First-principles data

Calculations on Ni substituting for Pt (site 4 of 5) in RuPt12Pd3 (P4/mmm) (1 in 24) with r2SCAN meta-GGA (remark: doubtful) yield a density of states within about 0.4 eV of the Fermi level of 1.376 states/eV per atom, a net spin moment of the cell of 5.308 μB and a largest spin moment on one atom of 1.062 μB.

Calculations on Cd substituting for Zr (6-fold site) in Zr3AlC2 MAX phase (P63/mmc) (1 in 18) with DFT-LDA yield a density of states within about 0.4 eV of the Fermi level of 0.344 states/eV per atom.

Calculations on neutral Zn_Hf (13-fold site) in Hf3Pt2PdZnIn2 (No. 8) (supercell size: 27 atoms) with DFT (PBEsol) (remark: doubtful: it relaxed to a cell whose proportions differ from the given one's by over 8%) yield a density of states within about 0.4 eV of the Fermi level of 0.445 states/eV per atom.

With r²SCAN+rVV10, we obtain for Co_V in L10 VRh (1/16 substitution) (remark: doubtful: the cells may be in different spin or electronic states, so their differences needn't come from the stated change) a density of states within about 0.4 eV of the Fermi level of 0.958 states/eV per atom.

With HSE06 hybrid DFT, we obtain for a neutral Sr interstitial in Sr5Ag3 (Fmmm) (32-atom cell) a density of states within about 0.4 eV of the Fermi level of 0.618 states/eV per atom.

Calculations on B2 NiAl (No. 221) with TPSS yield a density of states within about 0.4 eV of the Fermi level of 0.447 states/eV per atom.

Calculations on YbAgGe (P-62m) with DFT-LDA yield a density of states within about 0.4 eV of the Fermi level of 0.541 states/eV per atom.

With DFT (PBEsol), we obtain for Hf2NbPd15Si3 (No. 65) a density of states within about 0.4 eV of the Fermi level of 0.447 states/eV per atom and an energy of mixing from NbPd5Si and HfPd5Si in the P4/mmm structure of 1.849 meV/atom.